r2SCAN + transition-state theory with a kT/h prefactor predicts that a regular Zn-O bond near the interface of amorphous HfO2 on amorphous InGaZnO4 (0.4 Å into the amorphous HfO2 from interface 1, total charge 0, reaction: Zn-O + H2 → Zn-H + H-O) (remark: one path at one site in one model; the products have a lower arrangement; not checked against measurements) has a log10(k_rev/s⁻¹) with zero-point energy correction at 125 °C of 10.0 and a log10(k_rev/s⁻¹) with zero-point energy correction at 400 °C of 11.4.
transition-state theory on HSE06-D3(BJ)//r2SCAN+rVV10 gives the reaction O-H* + Hf(MeCp)2Me(OMe) → O-Hf(MeCp)2Me* + MeOH (Hf(MeCp)2Me(OMe) = methoxo(methyl)bis(methylcyclopentadienyl)hafnium) at a full inhibitor layer of butylphosphonic acid (bound by BuPO3H2 + OH* → PC4H10O3* + H2O; 3.3 per nm²) on amorphous HfO2 with 6.7×10¹⁴ OH/cm² (1.19 nm² slab cell, gas phase at 10 Pa) (remark: not checked against measurements; a spectator ligand has slipped on or left its metal; no saddle was found; one patch of a glass that a learned potential made; the products lie above the transition state; with estimated vibrations) a base-10 logarithm of the per-site net rate in s⁻¹ at 150 °C, assuming no competing reactions of -30.4, a base-10 logarithm of the per-site net rate in s⁻¹ at 250 °C, assuming no competing reactions of -24.9 and a base-10 logarithm of the per-site net rate in s⁻¹ at 350 °C, assuming no competing reactions of -21.2.
optB88-vdW//rev-vdW-DF2 gives an adsorption layer of SiH on the (021) facet of TiSi2 (C49 phase, silicon termination, cell edges a < c < b) (in-plane cell area 1.36 nm²) (remark: not checked against measurements) an adlayer formation energy per adsorbate at 11.8/nm², with gaseous SiH4 and H2 as reference states of -0.20 eV and an adlayer formation energy per adsorbate at 12.5/nm², with gaseous SiH4 and H2 as reference states of -0.16 eV.
rev-vdW-DF2 with HSE06 band edges gives a Si atom occupying an O lattice site (SiO) in indium gallium zinc oxide (ZnInGaO4) [R3m] (Wyckoff site 3a, neighbours Zn: 1, In: 3, mean distance 2.13 Å, each chemical potential equal to the energy per atom of the pure element) (remark: a lower state may be missing; an unsure finite-size correction; not checked against measurements) a defect formation energy E^f for a mid-gap Fermi level of 0.19 eV and a defect charge state q (EF at midgap) of 4 e.